Computed values

Calculations on C6HfSn5 in P31m, trigonal with PBEsol (remark: doubtful: the cell and its end members may not have kept one structure) yield an energy of mixing from SnC and HfC in the P63mc structure of 102.0 meV/atom.